tetragonal Cr5B4 (space group P42/mmc), (113) surface plane, spin-paired calculation; PBEsol; γ_surf 3.4 J m⁻²
Sc7Hf12TiMo4N24 (space group P1), (01-1) surface; r2SCAN; γ_surf 2.1 J m⁻²
tetragonal ferric antimonate (space group P-421m), (100) surface plane; r2SCAN; γ_surf 1.3 J m⁻²
orthorhombic Hf3ScO6 (space group Cmm2), (021) surface plane; r2SCAN; γ_surf 1.4 J m⁻²